First-principles data

| Crystal | System | Theory | Remark | Result |
|---|---|---|---|---|
| SiC (polytype 4H, P63mc) with 7.6×10²⁰ cm⁻³ of Se impurities at 1.56% occupancy of the Si sublattice | neutral dopant in a periodic supercell, quasi-cubic site with 4 C neighbors, undoped r2SCAN lattice parameters, 3m site symmetry, without SOC | TASK on r²SCAN geometries | not checked against measurements; another form is close in energy, and other methods may prefer it | doped-to-undoped conduction band velocity ratio at the filling level for one electron per dopant, corrected for supercell band folding 0.77; conduction-band unfolding weight at the nominal Fermi energy for one electron per impurity 76 %; contribution of selenium orbitals to the conduction band at the hypothetical Fermi surface for one electron per dopant 17 %; pre-doping CB weight on the replaced atom at E$_{F}$ for 1 e⁻ per dopant 0.9 % |
| Zr_Ge-doped rutile-type GeO$_{2}$ (P42/mnm) at 6.25% Ge-site occupancy (2.2×10^21 cm^-3) | neutral dopants on a regular lattice, r2SCAN cell of the dopant-free crystal, SOC off | HSE06 on r²SCAN geometries | not checked against measurements | doped-to-undoped conduction band velocity ratio at the filling level for one electron per dopant, corrected for supercell band folding 0.90; conduction-band unfolding weight at the nominal Fermi energy for one electron per impurity 78 %; contribution of zirconium orbitals to the conduction band at the hypothetical Fermi surface for one electron per dopant 6.9 %; pre-doping CB weight on the replaced atom at E$_{F}$ for 1 e⁻ per dopant 3.4 % |
| HfS$_{2}$ (P-3m1) with 2.08% of the S sites occupied by Br (6.2×10²⁰ cm⁻³) | layered bulk, neutral dopants in a periodic supercell, undoped r2SCAN+rVV10 lattice parameters, without SOC | LAK on r²SCAN+rVV10 geometries | not checked against measurements | relative band velocity at E$_{F}$ (doped/undoped, with the dopant-array band-folding correction) 0.97; spectral weight of the band crossing E$_{F}$ after unfolding 87 %; relative Br weight in the band's Fermi-surface states 0.2 %; contribution of the replaced host atom to the band at the Fermi surface before doping 0.4 % |
| CdTe (F-43m) at a substitutional Na doping level of 9.0×10²⁰ cm⁻³ (Cd-site dopant fraction x = 6.25%) | neutral dopants in a periodic supercell, lattice constants fixed at the undoped r2SCAN+rVV10 values, without SOC | HSE06 on r²SCAN geometries | not checked against measurements | relative band velocity at E$_{F}$ (doped/undoped, with the dopant-array band-folding correction) 0.91; spectral weight of the band crossing E$_{F}$ after unfolding 90 %; relative Na weight in the band's Fermi-surface states 0.2 %; contribution of the replaced host atom to the band at the Fermi surface before doping 1.0 % |
| diamond (Fd-3m) with B_C defects at a concentration of 1.4×10²¹ cm⁻³ (site fraction 0.781%) | neutral dopants on a regular lattice, r2SCAN cell of the dopant-free crystal, SOC off | TASK on r²SCAN geometries | not checked against measurements | relative band velocity at E$_{F}$ (doped/undoped, with the dopant-array band-folding correction) 0.97; spectral weight of the band crossing E$_{F}$ after unfolding 92 %; relative B weight in the band's Fermi-surface states 3.3 %; contribution of the replaced host atom to the band at the Fermi surface before doping 0.8 % |
| 3C-SiC (space group F-43m) doped with 1.5×10²¹ cm⁻³ S occupying 3.12% of the Si sites | ordered neutral dopants, r2SCAN lattice parameters of the pristine host, site symmetry 3m, spin-orbit coupling neglected | LAK on r²SCAN geometries | not checked against measurements | doped-to-undoped conduction band velocity ratio at the filling level for one electron per dopant, corrected for supercell band folding 0.75; conduction-band unfolding weight at the nominal Fermi energy for one electron per impurity 52 %; contribution of sulfur orbitals to the conduction band at the hypothetical Fermi surface for one electron per dopant 16 %; pre-doping CB weight on the replaced atom at E$_{F}$ for 1 e⁻ per dopant 2.3 % |
| heavily Zn-doped InAlP$_{2}$ (P-4m2) with 3.12% substitution on the In sublattice (3.4×10²⁰ cm⁻³) | long-range-ordered alloy, regularly spaced neutral dopants, constrained to the pristine r2SCAN cell, no SO coupling | TASK on r²SCAN geometries | not checked against measurements | relative band velocity at E$_{F}$ (doped/undoped, with the dopant-array band-folding correction) 0.98; spectral weight of the band crossing E$_{F}$ after unfolding 87 %; relative Zn weight in the band's Fermi-surface states 2.7 %; contribution of the replaced host atom to the band at the Fermi surface before doping 0.5 % |
| InP (F-43m) at a substitutional Hg doping level of 3.1×10²⁰ cm⁻³ (In-site dopant fraction x = 1.56%) | neutral dopants in a periodic supercell, lattice constants fixed at the undoped r2SCAN+rVV10 values, without SOC | TASK on r²SCAN geometries | not checked against measurements | relative band velocity at E$_{F}$ (doped/undoped, with the dopant-array band-folding correction) 0.93; spectral weight of the band crossing E$_{F}$ after unfolding 83 %; relative Hg weight in the band's Fermi-surface states 4.3 %; contribution of the replaced host atom to the band at the Fermi surface before doping 0.4 % |
| wz-CdSe (P6_3mc) with 1.39% I substitution on the Se sublattice, 2.4×10²⁰ cm⁻³ | neutral dopants in a periodic supercell, lattice constants fixed at the undoped r2SCAN+rVV10 values, without SOC | TASK on r²SCAN geometries | not checked against measurements | relative band velocity at E$_{F}$ (doped/undoped, with the dopant-array band-folding correction) 1; spectral weight of the band crossing E$_{F}$ after unfolding 99 %; relative I weight in the band's Fermi-surface states 0.5 %; contribution of the replaced host atom to the band at the Fermi surface before doping 0.6 % |
| InGaZnO4 (R3m) with Sb on 11.1% of the Zn sites (1.4×10²¹ cm⁻³) | crystal with Ga and Zn in separate layers, periodic array of neutral dopants, at the undoped r2SCAN lattice, site symmetry m, no spin-orbit coupling | r2SCAN | not checked against measurements; another form is close in energy, and other methods may prefer it | relative band velocity at E$_{F}$ (doped/undoped, with the dopant-array band-folding correction) 0.90; spectral weight of the band crossing E$_{F}$ after unfolding 80 %; relative Sb weight in the band's Fermi-surface states 3.9 %; contribution of the replaced host atom to the band at the Fermi surface before doping 0.8 % |
| ZnO (space group P6_3mc) doped with 5.9×10²⁰ cm⁻³ of H replacing 1.39% of the O atoms | neutral dopants on a regular lattice, r2SCAN cell of the dopant-free crystal, SOC off | LAK on r²SCAN geometries | not checked against measurements | relative band velocity at E$_{F}$ (doped/undoped, with the dopant-array band-folding correction) 0.93; spectral weight of the band crossing E$_{F}$ after unfolding 93 %; relative H weight in the band's Fermi-surface states 0.5 %; contribution of the replaced host atom to the band at the Fermi surface before doping 0.7 % |
| GaP (F-43m) at a substitutional Tl doping level of 7.7×10²⁰ cm⁻³ (Ga-site dopant fraction x = 3.12%) | neutral dopants on a regular lattice, r2SCAN cell of the dopant-free crystal, SOC off | TASK on r²SCAN geometries | not checked against measurements | doped-to-undoped conduction band velocity ratio at the filling level for one electron per dopant, corrected for supercell band folding 0.97; conduction-band unfolding weight at the nominal Fermi energy for one electron per impurity 87 %; contribution of thallium orbitals to the conduction band at the hypothetical Fermi surface for one electron per dopant 6.7 %; pre-doping CB weight on the replaced atom at E$_{F}$ for 1 e⁻ per dopant 1.9 % |
| GaAs (space group F-43m) doped with Tl to 1.4×10²¹ cm⁻³ (6.25% substitution of Ga) | neutral dopants on a regular lattice, r2SCAN cell of the dopant-free crystal, SOC off | LAK on r²SCAN geometries | not checked against measurements | doped-to-undoped conduction band velocity ratio at the filling level for one electron per dopant, corrected for supercell band folding 1; conduction-band unfolding weight at the nominal Fermi energy for one electron per impurity 93 %; contribution of thallium orbitals to the conduction band at the hypothetical Fermi surface for one electron per dopant 9.1 %; pre-doping CB weight on the replaced atom at E$_{F}$ for 1 e⁻ per dopant 3.9 % |
| In2O3 (Ia-3) with B on 6.25% of the In sites (1.9×10²¹ cm⁻³) | periodic array of neutral dopants, site beside 6 O, at the undoped r2SCAN lattice, site symmetry 1, no spin-orbit coupling | LAK on r²SCAN geometries | not checked against measurements; another form is close in energy, and other methods may prefer it | doped-to-undoped conduction band velocity ratio at the filling level for one electron per dopant, corrected for supercell band folding 0.97; conduction-band unfolding weight at the nominal Fermi energy for one electron per impurity 87 %; contribution of boron orbitals to the conduction band at the hypothetical Fermi surface for one electron per dopant 0.6 %; pre-doping CB weight on the replaced atom at E$_{F}$ for 1 e⁻ per dopant 3.4 % |
| anatase TiO$_{2}$ (I41/amd) containing 4.6×10²⁰ cm⁻³ substitutional Hf on Ti sites (1.56% site fraction) | neutral dopants on a regular lattice, r2SCAN cell of the dopant-free crystal, SOC off | r2SCAN | not checked against measurements | doped-to-undoped conduction band velocity ratio at the filling level for one electron per dopant, corrected for supercell band folding 1; conduction-band unfolding weight at the nominal Fermi energy for one electron per impurity 98 %; contribution of hafnium orbitals to the conduction band at the hypothetical Fermi surface for one electron per dopant 0.1 %; pre-doping CB weight on the replaced atom at E$_{F}$ for 1 e⁻ per dopant 1.5 % |
| GaSb (F-43m) with Ge on 6.25% of the Sb sites (1.1×10²¹ cm⁻³) | periodic array of neutral dopants, at the undoped r2SCAN+rVV10 lattice, no spin-orbit coupling | HSE06 on r²SCAN geometries | not checked against measurements | relative band velocity at E$_{F}$ (doped/undoped, with the dopant-array band-folding correction) 1.01; spectral weight of the band crossing E$_{F}$ after unfolding 98 %; relative Ge weight in the band's Fermi-surface states 4.5 %; contribution of the replaced host atom to the band at the Fermi surface before doping 4.8 % |
| BP (F-43m) with Si on 6.25% of the P sites (2.7×10²¹ cm⁻³) | periodic array of neutral dopants, at the undoped r2SCAN lattice, no spin-orbit coupling | TASK on r²SCAN geometries | not checked against measurements | relative band velocity at E$_{F}$ (doped/undoped, with the dopant-array band-folding correction) 0.97; spectral weight of the band crossing E$_{F}$ after unfolding 83 %; relative Si weight in the band's Fermi-surface states 7.0 %; contribution of the replaced host atom to the band at the Fermi surface before doping 3.7 % |
| MgZnO$_{2}$ (Pmc2₁) with 12.5% Al substitution for Zn (2.6×10²¹ cm⁻³) | long-range-ordered alloy, regularly spaced neutral dopants, constrained to the pristine r2SCAN cell, no SO coupling | LAK on r²SCAN geometries | not checked against measurements | relative band velocity at E$_{F}$ (doped/undoped, with the dopant-array band-folding correction) 0.99; spectral weight of the band crossing E$_{F}$ after unfolding 97 %; relative Al weight in the band's Fermi-surface states 1.6 %; contribution of the replaced host atom to the band at the Fermi surface before doping 4.0 % |
| Mg-substituted 4H-SiC (P63mc, 2.78% of C atoms replaced, dopant density 1.3×10²¹ cm⁻³) | periodic array of neutral dopants, site beside 4 Si (quasi-cubic), at the undoped r2SCAN lattice, site symmetry 1, no spin-orbit coupling | TASK on r²SCAN geometries | not checked against measurements; another form is close in energy, and other methods may prefer it | band velocity relative to the undoped band's, corrected for the dopant array's band folding, valence band, at the level one hole per dopant would reach 0.93; spectral weight remaining in the unfolded VB where the Fermi level would lie for one hole per dopant 84 %; Mg character of the VB at the one-hole-per-dopant Fermi level 0.2 %; percentage of valence-band character on the replaced atom in the pristine host at the Fermi energy set by one hole per dopant 2.0 % |
| heavily Si-doped InAlP$_{2}$ (P-4m2) with 3.12% substitution on the Al sublattice (3.4×10²⁰ cm⁻³) | long-range-ordered alloy, regularly spaced neutral dopants, constrained to the pristine r2SCAN cell, no SO coupling | r2SCAN | not checked against measurements | relative band velocity at E$_{F}$ (doped/undoped, with the dopant-array band-folding correction) 0.93; spectral weight of the band crossing E$_{F}$ after unfolding 85 %; relative Si weight in the band's Fermi-surface states 5.3 %; contribution of the replaced host atom to the band at the Fermi surface before doping 0.6 % |
| AlP (F-43m) with Cd on 3.12% of the Al sites (7.6×10²⁰ cm⁻³) | periodic array of neutral dopants, at the undoped r2SCAN lattice, no spin-orbit coupling | LAK on r²SCAN geometries | not checked against measurements; its carriers are neither clearly free nor bound | band velocity relative to the undoped band's, corrected for the dopant array's band folding, valence band, at the level one hole per dopant would reach 0.93; spectral weight remaining in the unfolded VB where the Fermi level would lie for one hole per dopant 57 %; Cd character of the VB at the one-hole-per-dopant Fermi level 8.5 %; percentage of valence-band character on the replaced atom in the pristine host at the Fermi energy set by one hole per dopant 0.5 % |
| 2H-WSe$_{2}$ (space group P63/mmc) with Cl replacing 1.56% of the Se atoms (5.0×10²⁰ cm⁻³) | layered bulk, neutral dopants in a periodic supercell, undoped r2SCAN+rVV10 lattice parameters, without SOC | LAK on r²SCAN+rVV10 geometries | not checked against measurements; the mass is rough, as the band is strongly mixed | relative band velocity at E$_{F}$ (doped/undoped, with the dopant-array band-folding correction) 0.93 |
| Ta_Ge-doped rutile-type GeO$_{2}$ (P42/mnm) at 4.17% Ge-site occupancy (1.5×10^21 cm^-3) | neutral dopants on a regular lattice, r2SCAN cell of the dopant-free crystal, SOC off | LAK on r²SCAN geometries | not checked against measurements | doped-to-undoped conduction band velocity ratio at the filling level for one electron per dopant, corrected for supercell band folding 0.94; conduction-band unfolding weight at the nominal Fermi energy for one electron per impurity 95 %; contribution of tantalum orbitals to the conduction band at the hypothetical Fermi surface for one electron per dopant 0.7 %; pre-doping CB weight on the replaced atom at E$_{F}$ for 1 e⁻ per dopant 2.4 % |
| InN (space group P6_3mc) doped with 8.9×10²⁰ cm⁻³ of S replacing 2.78% of the N atoms | neutral dopants on a regular lattice, r2SCAN cell of the dopant-free crystal, SOC off | HSE06 on r²SCAN geometries | not checked against measurements | relative band velocity at E$_{F}$ (doped/undoped, with the dopant-array band-folding correction) 1.01; spectral weight of the band crossing E$_{F}$ after unfolding 98 %; relative S weight in the band's Fermi-surface states 1.0 %; contribution of the replaced host atom to the band at the Fermi surface before doping 1.7 % |
| 2H-MoTe$_{2}$ (space group P63/mmc) with Ta replacing 2% of the Mo atoms (2.6×10²⁰ cm⁻³) | layered bulk, neutral dopants in a periodic supercell, undoped r2SCAN+rVV10 lattice parameters, without SOC | LAK on r²SCAN+rVV10 geometries | not checked against measurements | relative band velocity at E$_{F}$ (doped/undoped, with the dopant-array band-folding correction) 0.94; spectral weight of the band crossing E$_{F}$ after unfolding 73 %; relative Ta weight in the band's Fermi-surface states 3.8 %; contribution of the replaced host atom to the band at the Fermi surface before doping 1.4 % |
| 2H-WSe2 (P63/mmc) with V on 4.17% of the W sites (6.7×10²⁰ cm⁻³) | bulk layered crystal, periodic array of neutral dopants, at the undoped r2SCAN+rVV10 lattice, no spin-orbit coupling | r²SCAN on r²SCAN+rVV10 geometries | not checked against measurements | relative band velocity at E$_{F}$ (doped/undoped, with the dopant-array band-folding correction) 0.92; spectral weight of the band crossing E$_{F}$ after unfolding 81 %; relative V weight in the band's Fermi-surface states 14 %; contribution of the replaced host atom to the band at the Fermi surface before doping 3.1 % |
| AlAs (space group F-43m) doped with C to 1.4×10²¹ cm⁻³ (6.25% substitution of As) | neutral dopants on a regular lattice, r2SCAN cell of the dopant-free crystal, SOC off | TASK on r²SCAN geometries | not checked against measurements | relative band velocity at E$_{F}$ (doped/undoped, with the dopant-array band-folding correction) 1; spectral weight of the band crossing E$_{F}$ after unfolding 89 %; relative C weight in the band's Fermi-surface states 1.5 %; contribution of the replaced host atom to the band at the Fermi surface before doping 5.2 % |
| Ti-substituted ZnO (P63mc, Zn-site dopant fraction 6.25%, dopant concentration 2.6×10²¹ cm⁻³) | neutral dopant array, unrelaxed cell (undoped r2SCAN lattice), site symmetry m, SOC off | HSE06 on r²SCAN geometries | not checked against measurements; another form is close in energy, and other methods may prefer it | relative band velocity at E$_{F}$ (doped/undoped, with the dopant-array band-folding correction) 1.01; spectral weight of the band crossing E$_{F}$ after unfolding 94 %; relative Ti weight in the band's Fermi-surface states 3.5 %; contribution of the replaced host atom to the band at the Fermi surface before doping 2.7 % |
| CdTe (F-43m) at a substitutional Li doping level of 4.5×10²⁰ cm⁻³ (Cd-site dopant fraction x = 3.12%) | neutral dopants in a periodic supercell, lattice constants fixed at the undoped r2SCAN+rVV10 values, without SOC | r2SCAN | not checked against measurements | relative band velocity at E$_{F}$ (doped/undoped, with the dopant-array band-folding correction) 0.97; spectral weight of the band crossing E$_{F}$ after unfolding 98 %; relative Li weight in the band's Fermi-surface states 0.2 %; contribution of the replaced host atom to the band at the Fermi surface before doping 0.5 % |
| tantalum-doped R3m InGaZnO$_{4}$ with a dopant concentration of 1.4×10²¹ cm⁻³ (11.1% of the gallium sites) | Ga and Zn ordered into separate layers, periodic C$_{1h}$ impurity centers in the neutral charge state, lattice vectors from r2SCAN before doping, SOC off | HSE06 on r²SCAN geometries | not checked against measurements; another form is close in energy, and other methods may prefer it | relative band velocity at E$_{F}$ (doped/undoped, with the dopant-array band-folding correction) 1.02; spectral weight of the band crossing E$_{F}$ after unfolding 95 %; relative Ta weight in the band's Fermi-surface states 2.1 %; contribution of the replaced host atom to the band at the Fermi surface before doping 2.1 % |
| GaN (space group P6_3mc) doped with 6.1×10²⁰ cm⁻³ of Pb replacing 1.39% of the Ga atoms | neutral dopants on a regular lattice, r2SCAN cell of the dopant-free crystal, SOC off | TASK on r²SCAN geometries | not checked against measurements | doped-to-undoped conduction band velocity ratio at the filling level for one electron per dopant, corrected for supercell band folding 0.94; conduction-band unfolding weight at the nominal Fermi energy for one electron per impurity 86 %; contribution of lead orbitals to the conduction band at the hypothetical Fermi surface for one electron per dopant 2.2 %; pre-doping CB weight on the replaced atom at E$_{F}$ for 1 e⁻ per dopant 0.5 % |
| cubic SrTiO3 (Pm-3m) with Ta on 6.25% of the Ti sites (1.0×10²¹ cm⁻³) | periodic array of neutral dopants, at the undoped r2SCAN lattice, no spin-orbit coupling | HSE06 on r²SCAN geometries | not checked against measurements; forms that distort the whole host were lower | relative band velocity at E$_{F}$ (doped/undoped, with the dopant-array band-folding correction) 1.03; spectral weight of the band crossing E$_{F}$ after unfolding 99 %; relative Ta weight in the band's Fermi-surface states 3.1 %; contribution of the replaced host atom to the band at the Fermi surface before doping 6.1 % |